Simulation summary

Calculations on IrRu4Ag (P3m1) with HISS yield a calculated band gap of 0.00 eV.

With DFT-PBEsol, we obtain for ordered Mg0.25Zn0.25Hg0.5Se0.25Te0.75 (Amm2) an energy relative to the Pmm2 order of 1.731 meV/atom.

With DFT-PBEsol, we obtain for A-type Y2O3 (-3.6% [1-100] uniaxial strain, lateral dimensions fixed) a calculated band gap of 4.24 eV. When unstrained Y2O3 (Ia-3) is measured, the band gap is 5.6 eV (approximate value).

Calculations on L12 Ni3Al (biaxially strained by -2% in the (001) plane) with AM05 yield a magnetic moment of 0.15 μB/atom. In the lab, unstrained Ni3Al (L12, Pm-3m) shows a saturation moment per atom of 0.0575 μB.